transition-state theory on rev-vdW-DF2//r2SCAN+rVV10 (no better than guessing on published processes) gives the initial uptake of MoO2Cl2 after the inhibitor butanal (100 Pa; a layer with a one-molecule gap in each cell wherever it stays) on Mo(110) (bare) vs. AlN(0001) (top Al atoms: 75% NH<sub>2</sub>, 25% NH<sub>3</sub>) (precursor pressure of 10 Pa) (remark: this method missed its lab check on sticking probabilities; first steps on ideal surfaces, not a film's selectivity; the limits are for a further step that takes 1 s or no time; this approach missed its lab check on selectivity; uptake on AlN is rough; uptake on Mo(110) is rough) a log10 uptake-rate ratio, Mo(110) over AlN, at 250 °C (lower bound) of 3.9, a log10 uptake-rate ratio, Mo(110) over AlN, at 400 °C (lower bound) of 4.3, a log10 uptake-rate ratio, Mo(110) over AlN, at 550 °C (lower bound) of 2.7, an upper bound of log_10(r_Mo(110)/r_AlN), r = uptake rate, at 250 °C of 7.1, an upper bound of log_10(r_Mo(110)/r_AlN), r = uptake rate, at 400 °C of 6.8 and an upper bound of log_10(r_Mo(110)/r_AlN), r = uptake rate, at 550 °C of 6.6.